Calculated properties

Q: What does r²SCAN with HSE06 band edges give for an As interstitial (Asᵢ) in Cu₃AsS₄ in I4̄2m (in the growth that favours it most) (remark: further charges may be stable)?
A: The formation energy ΔE_f with the Fermi level at the center of the bandgap is 3.03 eV.

Task: estimate the r²SCAN with HSE06 band edges result for O vacancy in Ba2Sc2(B2O5)(BO3)2 in C2/c (site 8f at 0.01 0.22 1.0, in the growth that favours it most) (remark: further charges may be stable).
Answer: formation energy ΔE_f with the Fermi level at the center of the bandgap 0.45 eV